First-principles data

a (100)-oriented SrCa2Zn2 surface [No. 139] (4.9 Å thick layer) was studied in HSE06, where its work function equals 2.31 eV. a (100)-oriented In2AlNP2 surface [No. 44] (9.4 Å thick layer) was studied in r2SCAN, where its theoretical smallest direct gap equals 1.083 eV. A neutral nitrogen self-interstitial (N_i) in ordered Sc2In0.5Ga0.5N [No. 187] (32-atom host supercell) was studied in r2SCAN, where its density of states within about 0.4 eV of the Fermi level equals 0.423 states/eV per atom. Neutral calcium on the manganese site (Ca_Mn) in Ca2MnWN4 [No. 31] (32-atom host supercell) was studied in PBEsol, where its net spin moment of the cell equals 5 μB and its largest spin moment on one atom equals 3.596 μB.